[PBE] hafnium dioxide [Pbca, no. 61], (001)-oriented surface, slab thickness = 5.1 Å: electron affinity = 4.33 eV; vs lab value: HfO2 (phase not stated): electron affinity = 2.5 eV
[HSE06@PBE] alpha-quartz silicon(IV) oxide [P3₂21, no. 154], (0001)-oriented surface, slab thickness = 9.1 Å: electron affinity = 4.23 eV; vs lab value: SiO2 (phase not stated): electron affinity = 0.9 eV
[LDA] O₂PbSn [P4mm, no. 99], 2D slab, 2L (remark: doubtful): electron affinity = 4.41 eV
[PBE] zinc tin trioxide [C2/m, no. 12], (001)-oriented surface, slab thickness = 6.0 Å: electron affinity = 5.74 eV
[r2SCAN] ClHLi₂ [R-3m, no. 166], (10-10)-oriented surface, slab thickness = 5.8 Å: electron affinity = 1.31 eV
[PBE] InGaS3 [R3c], (11-20) surface, 6.4 Å film: electron affinity = 4.90 eV
[r²SCAN+rVV10] chromous bromide [C2/m, no. 12], 2D slab, 2L (remark: not the ground state): electron affinity = 4.38 eV
[PBE0@PBE] CdO₂Pb [P4mm, no. 99], 2D slab, thickness 1 layer (remark: doubtful): electron affinity = 2.01 eV
[PBEsol] layered LiMoO₂ [R-3m, no. 166], (11-20)-oriented surface, slab thickness = 5.5 Å: electron affinity = 3.01 eV
[PBE] HfO₄Sn [Cmmm, no. 65], (100)-oriented surface, slab thickness = 10.2 Å: electron affinity = 6.12 eV
[SCAN] ordered Ga₀.₅Al₀.₅Sb [R3m, no. 160], (11-20)-oriented surface, slab thickness = 8.7 Å: electron affinity = 4.11 eV
[PBE] wurtzite gallium monophosphide, (10-10)-oriented surface, slab thickness = 6.7 Å: electron affinity = 3.76 eV; vs lab value: GaP (F-43m): electron affinity = 4 eV (300 K)